At the HSE06 level, a complex of Hf incorporated on the Al sublattice and Zn incorporated on the Al sublattice in sapphire (Al$_{2}$O$_{3}$) (charge +1, spin 1/2, about C1 symmetry, nucleus: O with 3 Al at 1.84 to 1.94 Å and 1 Zn at 1.91 Å, 3.08 Å from the atom with the most spin) (remark: HSE06, which gave the structure, may spread the hole too far) shows an isotropic ¹⁷O hyperfine coupling a of -4.32 MHz, an axial ¹⁷O hyperfine coupling b (A∥ = a + 2b) of -10.2 MHz, a quadrupole coupling eQVzz/h of ¹⁷O of 2.30 MHz, a field-gradient asymmetry η of 0.73, a net spin on the atom (in its Voronoi cell) of 0.057 electrons and a net s spin on the atom (in its PAW sphere) of 0.001 electrons.
According to r²SCAN on HSE06 geometries, a complex of B incorporated on the Mg sublattice and Li incorporated on the Mg sublattice in periclase (MgO) (charge -1, spin 1/2, about Cs symmetry, nucleus: O with 5 Mg at 1.96 to 2.05 Å, 2.8 Å from the atom with the most spin, mean of 2 alike) (remark: in a test radical the isotropic part was over 25% off the all-electron value) has an isotropic ¹⁷O hyperfine coupling a of -41.9 MHz and an axial ¹⁷O hyperfine coupling b (A∥ = a + 2b) of -4.38 MHz.
According to PBEsol on HSE06 geometries, In on Hf's site next to Y on Hf's site in monoclinic HfO2 in P21/c (charge -1, spin 1/2, about C1 symmetry, nucleus: O with 2 Hf at 2.10 to 2.13 Å and 1 In at 2.50 Å, with the most spin) (remark: this charge is never the stable one) has an isotropic ¹⁷O hyperfine coupling a of -21.9 MHz, an axial ¹⁷O hyperfine coupling b (A∥ = a + 2b) of -84.6 MHz, a quadrupole coupling eQVzz/h of ¹⁷O of -9.51 MHz and a net spin on the atom (in its Voronoi cell) of 0.567 electrons.
According to DD-PBE0 on HSE06 geometries, a complex of Ga incorporated on the Si sublattice and S incorporated on the O sublattice in quartz (O$_{2}$Si) in P3$_{2}$21, no. 154 (charge 0, spin 1/2, about C1 symmetry, nucleus: O with 1 Si at 1.59 Å and 1 Ga at 1.79 Å, 2.89 Å from the atom with the most spin) has an isotropic ¹⁷O hyperfine coupling a of -14.5 MHz, an axial ¹⁷O hyperfine coupling b (A∥ = a + 2b) of -5.80 MHz, a quadrupole coupling eQVzz/h of ¹⁷O of -4.76 MHz and a net spin on the atom (in its Voronoi cell) of 0.033 electrons.